formula & symmetry & system & functional & remark & axial ¹⁹⁵Pt hyperfine coupling b (A∥ = a + 2b) [MHz] \\
\hline
β-silicon nitride & - & Pt interstitial defect, charge +1, spin 1/2, about Ci symmetry, nucleus: Pt with 6 N at 2.40 to 2.67 Å, part of the defect and with the most spin & r2SCAN on HSE06 geometries & transition-metal guests' couplings missed their lab check; the orbital term is left out, and may be large; in a test radical the isotropic part was over 25% off the all-electron value & -240 \\
diamond cubic silicon & Fd-3m & complex formed by C on a lattice site and Pt on a lattice site, charge -1, spin 1/2, about Cs symmetry, nucleus: Pt with 1 C at 2.19 Å and 3 Si at 2.34 to 2.40 Å, part of the defect and with the most spin & PBEsol on HSE06 geometries & transition-metal guests' couplings missed their lab check; the orbital term is left out, and may be large & 144 \\